With PBE0, we obtain for a neutral W vacancy in WSe2 [P63/mmc] (under -4.5% of biaxial strain in the (0001) plane, 24-atom cell) (remark: doubtful: the result may have an error that comes from the set-up or the analysis) a calculated highest occupied to lowest unoccupied eigenvalue gap of 0.000 eV.
With rev-vdW-DF2, we obtain for a sheet of rhombohedral Bi2Se3 [R-3m] (1 layer) an IP of 6.1 eV.
Calculations on ScHfAg2 [P4/mmm] with revPBE yield a DOS within ~0.4 eV of E_F of 1.073 states/eV per atom.
Calculations on a 2D sheet of monoclinic In2SeS [Cm] (2 ML) with DFT (LDA) yield a calculated band gap of 1.1 eV.
Calculations on substitutional phosphorus on the oxygen site (P_O) (next to 1 W) in tetragonal WMoO6 [P4cc] (1-in-24 replacement) with DFT (PBE) (remark: doubtful: the moment doesn't fit the electron count, so bands are partly filled on this k-mesh) yield a calculated widest DOS gap near the Fermi level E_F of 0.387 eV and a calculated highest occupied to lowest unoccupied eigenvalue gap of 0.000 eV.
Calculations on a film, in (100) orientation, of bismuth arsenide (thickness ≈ 11 Å, P substituted for the outermost As) with PBE+D3(BJ) yield an E_vac − E_F of 4.4 eV.
With Stillinger-Weber (force field), we obtain for a 2D sheet of MoWSe3Te an enthalpy of mixing from the two-dimensional end members W2Se3Te and Mo2Se3Te of the same structure type of 25.01 meV/atom.
Calculations on tetragonal CoZrP2 [P4/nmm] with DFT (PBE) yield a unit-cell edge length a of 3.596 angstrom and a length of lattice vector c of 8.913 angstrom.
With DFT (PBEsol), we obtain for a (100) slab of orthorhombic Ba2CdAs2 [Cmc2_1] (thickness t = 6.8 Å) an average nearest-neighbor distance of 2.838 angstrom, a z_max − z_min of the slab's atomic positions of 6.090 angstrom and a shortest interatomic distance d_min of 2.538 angstrom.
Calculations on SiGe3 [P-4m2] with DFT (PBEsol) yield a highest Γ-point phonon frequency of the simulation cell of 392.9 1/cm.
With DFT (PBEsol), we obtain for a (001) slab of orthorhombic Ta2CrSi6 [C222] (thickness t = 19.4 Å) (remark: doubtful) an average nearest-neighbor distance of 2.492 angstrom, a z_max − z_min of the slab's atomic positions of 17.17 angstrom and a shortest interatomic distance d_min of 2.433 angstrom.
Calculations on rhombohedral Ga3Al2As4Sb [R3m] with DFT (PBEsol) yield a unit-cell edge length a of 4.078 angstrom, a length of lattice vector c of 50.02 angstrom, a ρ_calc of 4.733 g/cm³, an average nearest-neighbor distance of 2.473 angstrom and a shortest interatomic distance d_min of 2.453 angstrom.
With PBEsol+D3(BJ)-ATM+SOC, we obtain for a 2D sheet of 3R-tungsten disulfide [R3m] (2 ML) (remark: doubtful) an electron affinity (EA) of 4.0 eV.
Calculations on a (110) slab of orthorhombic Re2AlB2 [Cmmm] (thickness t = 11.7 Å) with DFT (PBE) (remark: doubtful: it includes the strain energy of another functional's geometry) yield a specific surface energy of 2.7 J m⁻².
With PBE+D3(BJ), we obtain for a 2D sheet of monoclinic MoReS4 [Cm] (1-layer) a cleavage energy E_cl of 0.6 J m⁻².
With DFT (PBE), we obtain for substitutional zinc on the silver site (Zn_Ag) in rhombohedral NiAg [R-3m] (1-in-16 replacement) a ΔE_sub of -0.9 eV.